Calculated properties

Q: What does r²SCAN give for AgIr₇ in No. 123 (-1.5% biaxial (110) strain at constant perpendicular cell length) (remark: without LO-TO splitting)?
A: The highest Γ-point phonon frequency is 219 cm-1.

Task: estimate the HSE result for Ba₄AsCl₅ in No. 71 (remark: doubtful: it includes the strain energy of another functional's geometry).
Answer: heat of formation -2.4 eV atom⁻¹

Q: What does rVV10 give for TiMoTaSe6 in P3m1?
A: The density of electronic states g(E) within roughly 0.2 eV on either side of the Fermi level is 0.500 states/eV per atom, the isotropic shear modulus μ (Hill approximation) is 26.73 GPa, the aggregate Young's modulus Y (VRH) is 66.51 GPa, the C11 is 120.1 GPa, the C12 is 23.15 GPa and the C13 is 21.00 GPa.

Task: estimate the GGA-PBEsol result for Hg₅SeTe₄ in No. 119.
Answer: C44 20.36 GPa, ν_H 0.356, longitudinal sound speed in the polycrystalline material 2.801 km s⁻¹, aggregate shear-wave velocity V_S 1.326 km s⁻¹ and Debye temperature (elastic) 138.1 K

Task: estimate the r²SCAN result for InGa₄P₂Sb₃ in No. 160.
Answer: heat of formation -0.3 eV atom⁻¹

Task: estimate the HSE result for 2-manganese tetraphosphide (+2% isotropic strain within the (010) plane).
Answer: calculated band gap 1.6 eV
Experimentally, unstrained MnP4 (monoclinic 8-layer (8L), C2/c) has a band gap of 0.28 eV (single crystal, thermal gap, twice the resistivity activation energy, resistivity vs temperature).

Q: What does GGA-PBEsol give for AgAlSiSe4 in I-4 (+2% uniaxial strain along [001], other dimensions held)?
A: The strain energy per atom is 1.630 meV atom⁻¹ and the σ (uniaxial, tension positive) is 1.092 GPa.

Q: What does r2SCAN+SOC give for Li₃BiS₄ in No. 121?
A: The V/N is 22 Å^3/atom.

Q: What does r²SCAN give for Mg₂BeHg₃Se₃Te₃ in No. 8?
A: The effective mass of electrons is 0.08 mₑ.

Q: What does r2SCAN+SOC give for WNbC2 in Pmm2?
A: The V/N is 11 Å^3/atom.

Q: What does r²SCAN give for Sc₃AsS₂ in No. 164?
A: The heat of formation is -2.0 eV atom⁻¹.

Q: What does AM05 give for La₂CuAuZn₄Ge₂ in No. 38 (remark: doubtful: it includes the strain energy of another functional's geometry)?
A: The mixing energy relative to LaAuZn₂Ge and LaCuZn₂Ge in the I4mm structure is -2.647 meV atom⁻¹.